DFT-r2SCAN run on ordered Si0.5Ge0.375Sn0.125 (Cm), -3% biaxial strain in the (001) plane, other dimensions held finished: density of states within about 0.2 eV of the Fermi level = 0.022 states/eV per atom, energy relative to the unstrained cell = 22.09 meV/atom, mean in-plane stress, positive in tension = -5.329 GPa
DFT (LDA) run on Ag2CuAl (Imm2), on the lattice of Ag2CuIn finished: density of states within about 0.2 eV of the Fermi level = 0.317 states/eV per atom, mean Fermi velocity = 11.09 10⁵ m/s
DFT-HSE06 run on WGe2 (I4/mmm), -1% biaxial strain in the (001) plane finished: density of states within about 0.2 eV of the Fermi level = 0.123 states/eV per atom, energy relative to the unstrained cell = 4.504 meV/atom, mean in-plane stress, positive in tension = -4.782 GPa
vdW-DF2 run on InAl2P2Sb (P3m1) finished: density of states within about 0.2 eV of the Fermi level = 0.117 states/eV per atom